wurtzite GaN with Sc on 33.3% of the cation sites ((0001) film at -2% biaxial strain, one quasi-random Ga32Sc16N48 cell) was studied in r²SCAN (remark: not checked against measurements), where its longitudinal sound speed along c at open circuit equals 7.52 km/s.
the aqueous oxidation of the Si-H bond of Si(OH)-H on an edge of a ten-atom cage cut from silicon and capped with H, as on a (100) face (a cluster model of silicon) by H2O2 (3 further explicit waters, etchant at 1 mol/L, multistep oxidation) was studied in ωB97M-V/SMD//B3LYP-D4 (remark: this method missed its lab check; in ωB97M-V/SMD it lies below a neighboring minimum, so is no barrier from that side), where its Gibbs energy of the first transition state relative to the separated reactants (Si-O forms and H transfer, 25 °C) equals 69.1 kJ/mol.
one NO molecule on a freestanding h-BN monolayer with one hydrogen-passivated nanopore (a six-atom hexagon removed, 6 rim atoms, one H per rim atom) (at the transition state for passing through) was studied in r2SCAN+rVV10 (remark: the molecule can also react with the sheet), where its calculated gap between the filled and empty levels at Γ (in a periodic sheet of 72 atoms) equals 0.96 eV.
an isolated pair of neutral K and Sr atoms (lowest electronic state found, the interaction energy over the bare nuclei's repulsion) was studied in scalar-relativistic r2SCAN (remark: not checked against measurements), where its screening function (0.6 Å apart) equals 0.0444, its screening function (0.7 Å apart) equals 0.0327, its screening function (0.8 Å apart) equals 0.0246, its screening function (0.9 Å apart) equals 0.0184, its screening function (1 Å apart) equals 0.0137 and its screening function (1.1 Å apart) equals 0.0105.
Within HSE06 ΔSCF on r2SCAN geometries, an O atom (neighbours Ga at 1.84 Å (which has 4 O), Zn at 2.00 Å (4 O), In at 2.25 Å (6 O)) in amorphous mixed oxide of indium, gallium and zinc in the atomic proportions 3:1:2 (defect-free, quenched sample 5) (remark: not checked against measurements; a learned potential made the glass) is found to have a core-level O 1s binding-energy shift (relative to its element's mean in the defect-free film) of -0.05 eV.
Within r2SCAN+rVV10, a free-standing (101) slab of polar orthorhombic (Pca21) HfO2 with 8 cation layers (polar axis c, with 1 × (O replaced by 2 F) on each face per 36 Å² cell) (remark: the same calculation in HSE06 missed its lab check; it may have no barrier to the lower form; only metastable; the k-mesh can miss a band edge) is found to have an ionisation energy (from the bulk band edge, polarization's positive face) of 7.44 eV and an ionisation energy (from the bulk band edge, polarization's negative face) of 9.79 eV.
Within LAK + a Boltzmann-Landauer line model, a polycrystalline fcc Cu interconnect line with a 2 nm nonconducting liner (trench twice as deep as wide, 295 K, diffuse walls, grains as long as the conductor is wide) (remark: not checked against measurements; some of the line model's inputs missed their lab checks; the grain boundaries' resistance may not be converged; the grain boundaries' resistance may depend on the cell) is found to have a resistance per length (10 nm wide trench) of 1130 Ω/μm, a resistance per length (15 nm wide trench) of 252 Ω/μm, a resistance per length (20 nm wide trench) of 98.0 Ω/μm and a resistance per length (50 nm wide trench) of 7.23 Ω/μm.
Within r2SCAN ΔSCF, an In atom (with a share of the trapped electrons; neighbours O at 2.08, 2.14, 2.26, 2.31 and 2.51 Å; nearest metal Zn at 2.89 Å; 1.88 Å from the defect) at an O vacancy (charge 0; the missing O was bonded to 2 In and 2 Zn; nearest metals Zn at 1.5 Å, Zn at 1.9 Å, In at 1.9 Å, In at 2.4 Å and Ga at 3.5 Å) in InGaZnO4 quenched into the amorphous state at 270 K ps⁻¹ (remark: not checked against measurements; a learned potential made the glass) is found to have a core-level In 3d binding-energy shift (relative to its element's mean in the defect-free film) of -0.45 eV.
the elementary step cyclo[C(CHC)CH(O)CCHCHCH]* → cyclo[C(CHC)CCHCHCCH(O)]* + H* on the Ru(10-15) surface was studied in rev-vdW-DF2 (remark: not checked against measurements), where its reaction energy (each species adsorbed separately) equals 0.11 eV.
N_Ru in RuAl(100) (Al-terminated, site depth 4.3 Å) (N relaxes off the site) was studied in RPBE on rescaled rev-vdW-DF2 geometries (remark: the same calculation in rev-vdW-DF2 missed its lab check on pure metals), where its substitution energy (N taken from gaseous NH3 minus 3/2 H2, Ru returned to solid Ru) equals 3.30 eV.
the process CF3SO3H(g) + e⁻ → CF2SO2OH(g) + F⁺(g) + 2e⁻ (parent molecule: trifluoromethanesulfonic acid) was studied in r2SCAN-D4//ωB97X-D3(BJ) (remark: not checked against measurements), where its thermochemical threshold energy at 0 K equals 22.62 eV.
gaseous VBr3⁺ (doublet, cation of: vanadium tribromide) was studied in ωB97X-D3(BJ), where its harmonic wavenumber (mode 1 of 6 in ascending order) equals 28 cm-1, its harmonic wavenumber (mode 2 of 6 in ascending order) equals 78 cm-1, its harmonic wavenumber (mode 3 of 6 in ascending order) equals 79 cm-1, its harmonic wavenumber (mode 4 of 6 in ascending order) equals 282 cm-1, its harmonic wavenumber (mode 5 of 6 in ascending order) equals 486 cm-1 and its harmonic wavenumber (mode 6 of 6 in ascending order) equals 486 cm-1.
CH3C(CH2)CH3 adsorbed on Al-terminated Al3Ti(110) was studied in optB88-vdW//rev-vdW-DF2 (remark: the same calculation in rev-vdW-DF2 missed its lab check), where its adsorption energy (negative if bound) equals -0.58 eV and its formation energy (against CH4(g) and H2(g)) equals 2.69 eV.
The reaction [CHO2]* + Mo(CO)6 → [CHO2]Mo(CO)5* + CO at a full inhibitor layer of HCOOH (bound by HCOOH + OH* → CHO2* + H2O; 4.1 per nm²) on a-SiO2 slab with 4.1 surface OH per nm² (1.45 nm² cell) was studied in ωB97M-V//r2SCAN+rVV10 (remark: not checked against measurements; from a constrained structure, not a true saddle; one patch of a glass that a learned potential made; the slab has a lower form), where its transition-state energy (relative to the separated reactants) equals 0.77 eV and its activation barrier (from the adsorbed state) equals 1.35 eV.
A Cu-on-Be substitution in α-BeO (in the growth that favours it most, with chemical potentials relative to the elements of -0.47 eV for Cu and -4.85 eV for Be) was studied in r2SCAN with HSE06 band edges (remark: an unsure finite-size correction; not checked against measurements), where its formation energy with Fermi level at valence band top (charge -3) equals 24.81 eV.
Within r2SCAN+rVV10 on rescaled rev-vdW-DF2 geometries, Cu-substituted IrAl(110) (one Al replaced in the terminating Al/Ir plane) (remark: the same calculation in rev-vdW-DF2 missed its lab check on pure metals) is found to have a substitution energy (Cu taken from solid Cu, Al returned to solid Al) of 2.34 eV and a segregation energy (from the like site 4.4 Å deep, negative if this site is favored) of 0.16 eV.
A Mg-on-Ni substitution in fluorite-type NiSi2 was studied in PBEsol (remark: not checked against measurements), where its change in formation energy at a hydrostatic volume change of -1.5% equals 255 meV, its change in formation energy at a hydrostatic volume change of +1.5% equals -253 meV, its change in formation energy at -2% biaxial strain in the (001) plane equals 133 meV, its change in formation energy at +2% biaxial strain in the (001) plane equals -115 meV, its change in formation energy at -1% strain under uniaxial stress along [100] equals 39 meV and its change in formation energy at +1% strain under uniaxial stress along [100] equals -24 meV.
An In atom (bonded to 6 O; 3.82 Å from the defect) at an O vacancy holding two H (charge 0; as two H on metals; the missing O was bonded to 2 In and 2 Zn; nearest metals In at 2.1 Å, Zn at 2.2 Å, Zn at 2.3 Å, In at 2.3 Å and Zn at 3.3 Å) in amorphous ternary oxide containing indium and zinc in a mole ratio of 2 to 1 was studied in r²SCAN (remark: such values missed their lab check, which had only other elements; a learned potential made the glass; the sign means little, as η is near 1), where its quadrupole coupling C_Q of ¹¹⁵In equals -196 MHz and its field-gradient asymmetry η equals 0.99.
Within rev-vdW-DF2, SiCl2N(C(CH3)(NCH(CH3)2))(CH(CH3)2)* → SiClN(C(CH3)(NCH(CH3)2))(CH(CH3)2)* + Cl* on the Ni-terminated δ-Ni2Si(100) surface (axes b < a < c) (remark: not checked against measurements) is found to have a reaction energy (each species adsorbed separately) of -0.48 eV.
gaseous NbF5⁻ (doublet, anion of: niobium pentafluoride) was studied in ωB97X-D3(BJ), where its zero-point energy equals 0.249 eV, its lowest harmonic wavenumber equals 69 cm-1 and its highest harmonic wavenumber equals 646 cm-1.
the reaction CH3CHOH* → CH3COH* + H* on Rh(111) was studied in rev-vdW-DF2 (remark: this method missed its lab check), where its activation barrier from the adsorbed reactant equals 0.36 eV.
the gas-phase dissociative ionization e⁻ + SiCl3(Me-amd) → SiCl2(Me-amd) + Cl⁺ + 2 e⁻ (Me-amd: N,N'-dimethylacetamidinato) was studied in ωB97M-V//ωB97X-D3(BJ) (remark: not checked against measurements), where its thermochemical threshold energy at 0 K equals 17.69 eV.
A complex of a Cl-on-C substitution and a N-on-C substitution in 4H-SiC (4H polytype, charge 0, on the C site with 4 Si at 1.88 to 1.90 Å, atom: Cl with 4 Si at 2.18 to 2.69 Å and 1 N at 2.80 Å, part of the defect) was studied in HSE06 ΔSCF on r2SCAN geometries (remark: such values missed their lab check, which had only other elements), where its core-level Cl 2p binding-energy shift (relative to Cl on C's site at charge +3) equals -2.14 eV.
Within HSE06 on r2SCAN geometries, an O vacancy (charge +1; the missing O was bonded to 1 In, 1 Ga and 2 Zn; nearest metals Zn at 1.9 Å, Zn at 1.9 Å, In at 2.2 Å, Ga at 2.9 Å and Ga at 3.6 Å) in amorphous mixed oxide of indium, gallium and zinc in the atomic proportions 1:1:2 (remark: not checked against measurements; a learned potential made the glass; it may ionize in a larger cell; this form is never the stable one in HSE06) is found to have a standard deviation of the whole ESR pattern from In, Ga and H hyperfine splittings of 26.3 mT, a standard deviation of the whole ESR pattern from In, Ga and H hyperfine splittings (without the nucleus that adds most) of 15.1 mT and a participation ratio of the spin (as a share of a cell of about 160 atoms) of 0.061.